{"compound": "amorphous SiO2 with 4.1 OH per nm²", "system": "reaction O-H* + Hf(NO3)4 → O-Hf(NO3)3* + HNO3 at a full inhibitor layer of acetic acid (bound by AcOH + OH* → C2H3O2* + H2O; 3.4 per nm²), less one molecule per cell,, 1.45 nm² cell, gas at 10 Pa", "method": "transition-state theory on r2SCAN+rVV10", "remark": "not checked against measurements; one patch of a glass that a learned potential made; the slab has a lower form; with estimated vibrations", "log10 of the desorption rate constant of the gaseous product in s⁻¹ at 250 °C": 12.5, "log10 of the fraction of impinging molecules that react at 250 °C": -1.4}